Simulation summary

Formula  Space group  Method  Result
ordered Ta0.5Nb0.5C  No. 123  PBEsol  cell parameter a 3.148 Å; unit cell dimension c 4.434 Å; density ρ 11.26 g cm⁻³; mean nearest-neighbour (NN) spacing 2.217 Å; closest atom–atom distance 2.217 Å
VTiS4  No. 10  PBE+D3(BJ)  cell parameter a 5.538 Å; b-axis lattice constant 3.247 Å; unit cell dimension c 5.633 Å; density ρ 3.722 g cm⁻³; mean nearest-neighbour (NN) spacing 2.363 Å; conventional unit-cell parameter β 90.03 °